Simulation summary

Task: estimate the ωB97M-V/SMD//B3LYP-D4 with 12 explicit outer waters and a learned potential's vibrations result for the aqueous conversion of [Zr(C3H6NO2)(OH)3(H2O)] (octahedral, singlet, ligand bound by 1 amine N and 1 carboxyl O) to [Zr(C3H7NO2)(OH)4(H2O)] (octahedral, singlet, ligand bound by 1 carboxyl O, protonated at amine N) (balanced by liquid water; ligand, in any protonation state: L-alaninate) (remark: not checked against measurements; unsure by about 10 kJ/mol).
Answer: Gibbs energy change under standard-state conditions at 25 °C 11.0 kJ/mol

Task: estimate the LC-ωPBE-D3(BJ)/SMD//B3LYP-D4 with no outer waters result for the aqueous conversion of [Ga(HP2O7)(OH)(H2O)3]⁻ (octahedral, singlet, ligand bound by 2 phosphoryl O, protonated at phosphoryl O) to [Ga(HP2O7)(OH)(H2O)2]⁻ (trigonal bipyramidal, singlet, ligand bound by 2 phosphoryl O, protonated at phosphoryl O) (balanced by liquid water; ligand, in any protonation state: pyrophosphate) (remark: not checked against measurements).
Answer: Gibbs energy change under standard-state conditions at 25 °C 1.6 kJ/mol

Q: What does r2SCAN-D4/SMD//B3LYP-D4 with no outer waters give for the aqueous conversion of [MoF(OH)3(H2O)2] (distorted octahedral, triplet) to [MoF(OH)3(H2O)] (trigonal bipyramidal, triplet) (H₂O(l) used to balance the equation) (remark: not checked against measurements)?
A: The Gibbs energy change under standard-state conditions at 25 °C is -4.6 kJ/mol.

Q: What does ωB97M-V/SMD//B3LYP-D4 with 12 explicit outer waters and a learned potential's vibrations give for the aqueous conversion of [Co(OH)2(H2O)4] (octahedral, quartet) to [Co(OH)2(H2O)3] (trigonal bipyramidal, quartet) (H₂O(l) used to balance the equation) (remark: not checked against measurements; unsure by about 10 kJ/mol)?
A: The Gibbs energy change under standard-state conditions at 25 °C is 1.0 kJ/mol.